{"formula": "MgAl2O4 spinel", "sg": "Fd-3m", "case": "Ir on Mg's site", "xc": "r²SCAN with HSE06 band edges", "remark": "spin-orbit coupling matters here, and is left out; less sure for a partly filled d or f shell; an unsure finite-size correction; the host's gap may be too narrow", "ε(2+/3+) − E_v [eV]": 1.28, "E_c − ε(2+/3+) [eV]": 5.90, "ε(3−/2−) − E_v [eV]": 6.51, "E_c − ε(3−/2−) [eV]": 0.68}
{"formula": "gas-phase formation of ZrH₄ and SiH₃F from ZrH₃F and SiH₄ via ligand exchange", "xc": "ωB97X-D3(BJ)", "distance between the newly bonded Zr and H atoms in the first product [Å]": 1.85, "Mayer bond order of the new Zr-H bond in the first product": 0.96, "Hirshfeld atomic charge of zirconium in product 1 [e]": 0.73, "r(Si–F) for the bond formed in the second product [Å]": 1.61, "Mayer bond order (MBO) of the newly formed Si–F bond in the second product": 1.06, "net charge on Si in the second product from Hirshfeld population analysis [e]": 0.43}
{"formula": "reactant complex of the gas-phase protolysis Ru(acac)2(CO)2 + CH3CH(CH3)OH → Ru(CH3CH(CH3)O)(acac)(CO)2 + Hacac", "case": "singlet; Hacac: acetylacetone (enol), acac: acetylacetonate", "xc": "PW6B95-D3(BJ)//ωB97X-D3(BJ)", "remark": "not checked against measurements", "H(298 K) − ΣH(free reactants, 298 K) [kJ mol⁻¹]": -31.3}
{"formula": "4H-SiC", "case": "Cl–B complex (Cl_C–B_Si), 4H polytype, charge -1, spin 1/2, on the hexagonal site of C and the quasi-cubic site of Si, about C1 symmetry, nucleus: Cl with 2 Si at 2.14 to 2.44 Å and 1 B at 2.31 Å, part of the defect, 2.44 Å from the atom with the most spin", "xc": "r²SCAN on HSE06 geometries", "eQV_zz/h for ³⁵Cl [MHz]": -21.0, "N↑ − N↓ in the atom's Voronoi cell [electrons]": 0.018}